Calculated properties

Bi4AsO4Br (space group C2/m), at 1 gigapascals
functional: PBE
volume: 20 Å³ per atom